First-principles data

crystal & space group & system & method & density of states within about 0.2 eV of the Fermi level [states/eV per atom] \\
\hline
tetragonal Ru$_4$Nb$_3$Ta(110) slab & #123 & thickness t = 10.7 Å & HSE06 & 0.674 \\